Calculated properties

formula, space group, method, result
TiSi₃O₈, Cmmm, PET-OMAD-S (machine-learned potential), volume per atom 8 Å3/atom
BeZn₃Te₄, P3m1, PBEsol+D3(BJ), formation energy per atom -0.3 eV atom⁻¹